Simulation summary

compound; symmetry; system; method; remark; result
amorphous HfO₂ bearing 6.7 fluorine atoms per square nanometer; -; "surface Hf atom (bonded to 5 O and F, and to Cl of the adsorbate; 3.3 Å below the adsorbate-free surface's top heavy atom) beside intact adsorbed BCl3, surface concentration Γ = 0.84 nm⁻²"; r2SCAN+rVV10; "one small patch, and a learned potential made the glass; the surface is metastable, as it has a lower form"; "shortest bond length Hf-O 1.98 Å; longest bond length Hf-O 2.53 Å; bond length Hf-F 2.10 Å; bond length Hf-Cl (to the adsorbate) 2.62 Å"
transition state of the gas-phase protolysis Si(CH3)3(N(CH3)2) + CH3C(O)OH → Si(CH3)2(N(CH3)2)(OC(CH3)(O)) + CH4; -; on the singlet potential energy surface; ωB97X-D3(BJ); -; "Si-C distance (breaking bond) 2.15 Å; Si-C Mayer bond order (breaking bond) 0.62; H-O distance (breaking bond) 1.32 Å; H-O Mayer bond order (breaking bond) 0.38; Si-O distance (forming bond) 2.16 Å; Si-O Mayer bond order (forming bond) 0.46"
structurally distorted (100)-oriented cubic TaN with a bare surface; -; Cl atom (bonded to Ta of the surface) of reacted SiH3Cl (split into SiH2 (on N and Ta), H (on Ta) and Cl (on Ta)), surface concentration Γ = 0.65 nm⁻²; r2SCAN ΔSCF on r2SCAN+rVV10 geometries; "not checked against measurements; the thin slab distorts; the surface is metastable, as it has a lower form; the slab is probably too thin, so it may be 0.4 eV off; other products may be lower"; "core-level Cl 2p3/2 binding-energy shift (relative to Cl bonded to Si in gaseous SiH3Cl, after adding the adsorbate-free surface's work function) -4.57 eV; initial-state part of the Cl 2p3/2 shift (relative to Cl bonded to Si in gaseous SiH3Cl, after adding the adsorbate-free surface's work function) -1.72 eV; final-state (screening) part of the Cl 2p3/2 shift (relative to Cl bonded to Si in gaseous SiH3Cl, after adding the adsorbate-free surface's work function) -2.85 eV"
amorphous 2:3:1 indium-gallium-zinc oxide; -; "In atom (bonded to 4 O; to 5 O without the defect; 3.08 Å from the defect) at interstitial H (charge -1; as a hydroxyl; nearest metals Ga at 2.4 Å, Ga at 2.5 Å, In at 2.6 Å, Ga at 2.7 Å and In at 2.9 Å)"; DFT (r2SCAN); "such values missed their lab check, which had only other elements; a learned potential made the glass; it may ionize in a larger cell; metals trap two of the electrons, and in HSE06 such forms are almost never as stable as charge +1"; "quadrupole coupling C_Q of ¹¹⁵In -177 MHz; field-gradient asymmetry η 0.56"
IrF₆* on Ir(100); -; -; rev-vdW-DF2; this method missed its lab check; "adsorption energy (negative if bound) -2.39 eV; formation energy (against Ir(s), HF(g) and H2(g)) 3.60 eV"
gas-phase conversion of HfCl₄ to Hf(PH₂)Cl₃ via protonolysis by PH₃ with release of HCl; -; -; CCSD(T)//ωB97X-D3(BJ); "the same calculation in ωB97M-V missed its lab check on activation energies; its basis overbinds saddles with such heavy atoms, so the barrier is probably too low"; activation enthalpy at 298 K (from separated reactants, singlet path) 149.9 kJ/mol
zinc blende GaP; F-43m; gallium-site titanium, total magnetic moment 0 μB for q = +1 and 1 μB for q = 0; DD-r2SCAN; such values missed their lab check; "vertical emission energy if radiative (electron capture at charge +1) 1.54 eV; vertical photoionization energy (electron release from charge 0) 1.82 eV; vertical emission energy if radiative (hole capture at charge 0) 0.53 eV; vertical photoionization energy (hole release from charge +1) 0.82 eV"
single adatom of Mg at a step of type A (square microfacet) on Au(111); -; -; transition-state theory on RPBE with r2SCAN+rVV10's prefactor; "the same calculation in r2SCAN+rVV10 missed its lab check on barriers; the adatom is metastable, as it's lower once it enters or rearranges the surface"; "rate per path of hopping along the step's foot (25 °C) 420000 s⁻¹; rate per path of hopping along the step's foot (100 °C) 1.1e+07 s⁻¹; rate per path of hopping along the step's foot (250 °C) 4.9e+08 s⁻¹; rate per path of hopping along the step's foot (400 °C) 3.9e+09 s⁻¹"
IrO2; P42/mnm; Ta on Ir's site; DFT (r2SCAN); not checked against measurements; solution energy (against bulk Ta and bulk Ir) -6.34 eV
monoclinic ZrO2; P21/c; Ca on Zr's site next to interstitial H, charge 0, spin 1/2, about C1 symmetry, nucleus: O with 3 Zr at 2.11 to 2.17 Å and 1 O at 2.30 Å, 2.3 Å from the atom with the most spin; hybrid DFT (HSE06); this charge is never the stable one; "isotropic ¹⁷O hyperfine coupling a -53.7 MHz; axial ¹⁷O hyperfine coupling b (A∥ = a + 2b) -51.5 MHz; quadrupole coupling eQVzz/h of ¹⁷O -4.95 MHz; field-gradient asymmetry η 0.25; net spin on the atom (in its Voronoi cell) 0.317 electrons; net s spin on the atom (in its PAW sphere) 0.009 electrons"
Zr at an Ni site in a-Ni₅₀Zr₅₀; -; averaged over the different sites; RPBE on r2SCAN geometries; "the same calculation in r2SCAN missed its lab check; a learned potential made the glass; only 1 site gave a value; sites were chosen for an easy hop of the host's atom"; activation energy of the vacancy hop relative to Ni's own (barrier difference less binding) -0.55 eV
cubic diamond (C); -; substitutional hafnium, charge -1, spin 1/2, about D2d symmetry, nucleus: Hf with 12 C at 1.92 to 2.60 Å, part of the defect and with the most spin; r2SCAN on HSE06 geometries; -; net spin on the atom (in its Voronoi cell) 0.309 electrons
w-AlN; -; complex formed by aluminum-site zirconium and nitrogen-site sulfur, charge +1, spin 1/2, about Cs symmetry, nucleus: N with 4 Al at 1.96 to 1.98 Å and 1 Zr at 2.42 Å, 2.42 Å from the atom with the most spin; hybrid DFT (HSE06); -; "isotropic ¹⁴N hyperfine coupling a -1.09 MHz; axial ¹⁴N hyperfine coupling b (A∥ = a + 2b) 1.17 MHz; quadrupole coupling eQVzz/h of ¹⁴N -0.39 MHz; field-gradient asymmetry η 0.88; net spin on the atom (in its Voronoi cell) 0.032 electrons; net p spin on the atom (in its PAW sphere) 0.005 electrons"
SiO2 on Si(110); -; "Si atom (bonded to 3 Si at 2.36 to 2.51 Å; 2.1 Å from the defect's centre; 8.9 Å into the Si from the interface) at a Si vacancy (charge 0; 8.6 Å into the Si from the interface) in a stack"; HSE06 ΔSCF; "atoms' shifts narrowly missed their lab check; one small model of the interface; the frozen core made Si's shifts 12% too large in test molecules"; core-level Si 2p binding-energy shift (relative to the mean line inside the Si without the defect) 0.12 eV
amorphous 2:1:2 indium-gallium-zinc oxide; -; "O atom (bonded to 2 In, 1 Ga and 1 Zn; 3.20 Å from the defect) at an O vacancy holding one H (charge -1; as H on metal; the missing O was bonded to 3 In and 1 Zn; nearest metals In at 1.8 Å, In at 2.2 Å, Zn at 2.2 Å, In at 2.3 Å and Zn at 3.7 Å)"; LAK on r2SCAN geometries; "such values missed their lab check; a learned potential made the glass; it may ionize in a larger cell; metals trap two of the electrons, and in HSE06 such forms are almost never as stable as charge +1"; quadrupole coupling C_Q of ¹⁷O 3.40 MHz
amorphous 3:1:1 indium-gallium-zinc oxide; -; "In atom (bonded to 6 O; 3.58 Å from the defect) at interstitial H (charge -1; as H on metal; nearest metals In at 1.9 Å, In at 1.9 Å, Ga at 3.2 Å, Ga at 3.3 Å and Ga at 3.3 Å)"; LAK on r2SCAN geometries; "such values missed their lab check, which had only other elements; a learned potential made the glass; usually not the lowest form at this charge"; quadrupole coupling C_Q of ¹¹⁵In 218 MHz